First-principles data

3C-SrIrO3; LDA (remark: doubtful: it includes the strain energy of another functional's geometry); ΔE_f: -2.07 eV/atom
Sr4RuGaO8 (Cmmm); PBEsol (remark: not the ground state); ΔE_f: -2.36 eV/atom
zinc indium gallium germanide (Zn4In4Ga3Ge) (P1, no. 1); HSE06; ΔE_f: 0.07 eV/atom
CrIrGa2 (Fm-3m); HSE06 (remark: doubtful: it includes the strain energy of another functional's geometry); ΔE_f: -0.42 eV/atom
titanium tin sulfide (TiSn2S6) (R-3, no. 148); LDA (remark: doubtful: it relaxed to a cell whose proportions differ from the given one's by over 8%); ΔE_f: -0.75 eV/atom
beryllium zinc telluride (BeZnTe2) (Pna21, no. 33); PBEsol; ΔE_f: -0.37 eV/atom
intermetallic MoRu3 (P63/mmc, no. 194); SevenNet-l3i5 (machine-learned potential); ΔE_f: -0.09 eV/atom
ordered BeZn2.5Hg1.5Te5 (Pm, no. 6); r²SCAN; ΔE_f: -0.39 eV/atom
intermetallic Ta2MoGa2 (P4/mbm, no. 127); PET-OMAD-S (machine-learned potential); ΔE_f: -0.23 eV/atom
ordered Mg0.25Zn0.75Se0.75Te0.25 (R3m, no. 160); r²SCAN+D3(BJ)-ATM+SOC (remark: doubtful: it includes the strain energy of another functional's geometry); ΔE_f: -0.88 eV/atom
ordered Al0.75In0.25P0.25As0.25Sb0.5 (Amm2, no. 38); HSE06; ΔE_f: -0.36 eV/atom
TaWS2Se2 (Cm, no. 8), freestanding sheet, 1L; rVV10; ΔE_f: -0.70 eV/atom
Nb6AlSi2C3 (Cmcm, no. 63); WC (remark: doubtful: it includes the strain energy of another functional's geometry); ΔE_f: -0.61 eV/atom
Ti3NiAg2Al15 (Cm); r²SCAN; ΔE_f: -0.12 eV/atom
strontium mercury phosphide (Sr2HgP2) (Cmc21, no. 36); HSE06; ΔE_f: -0.94 eV/atom
SrFe2ZrO6 (Pmn21); r²SCAN (remark: not the ground state; doubtful: it includes the strain energy of another functional's geometry); ΔE_f: -2.51 eV/atom
fergusonite LuNbO4 (C2/c); r²SCAN; ΔE_f: -3.48 eV/atom
scandium cobalt arsenide (Sc2CoAs) (Amm2, no. 38); PBEsol; ΔE_f: -0.85 eV/atom
ordered AuAl0.5Ga0.5S2 (I222, no. 23); rev-vdW-DF2; ΔE_f: -0.66 eV/atom
intermetallic AgSn2Bi (Cmcm, no. 63); GAM (remark: doubtful: it includes the strain energy of another functional's geometry); ΔE_f: 0.11 eV/atom
ordered CoPTe0.625Se0.375 (P1, no. 1); r²SCAN+rVV10; ΔE_f: -0.38 eV/atom
intermetallic Ag4CuZn5 (P4/mmm, no. 123); HSE06 (remark: doubtful: it includes the strain energy of another functional's geometry); ΔE_f: -0.07 eV/atom
majindeite (Mg2Mo3O8); LDA (remark: doubtful: it includes the strain energy of another functional's geometry); ΔE_f: -2.60 eV/atom
SnGePb3Si3 (Cm, no. 8); WC (remark: doubtful: it includes the strain energy of another functional's geometry); ΔE_f: 0.32 eV/atom
hafnium tantalum molybdenum carbide (HfTa2MoC4) (C2/m, no. 12); PBEsol; ΔE_f: -0.59 eV/atom
Mg2Ir2Li3Zn (C222); PET-OMAD-S (machine-learned potential); ΔE_f: -0.15 eV/atom
BaCaTiSe4 (P21/m); PET-OMat-S+D3(BJ) (machine-learned potential); ΔE_f: -1.61 eV/atom
intermetallic Lu2Cu2In (P4/mbm, no. 127); MACE-MPA-0 (machine-learned potential); ΔE_f: -0.41 eV/atom
intermetallic LiMg3Rh4Zn4 (Cm, no. 8); r²SCAN; ΔE_f: -0.39 eV/atom
Pd2SnP (Pnma); r²SCAN+SOC (remark: doubtful: it includes the strain energy of another functional's geometry); ΔE_f: -0.43 eV/atom
yttrium tin nitride (Y2SnN) (P63/mmc, no. 194); HSE06 (remark: doubtful: it includes the strain energy of another functional's geometry); ΔE_f: -1.26 eV/atom
Cu2HgGeTe2S2 (Pmn21, no. 31); PET-OMAD-S+D3(BJ) (machine-learned potential); ΔE_f: -0.16 eV/atom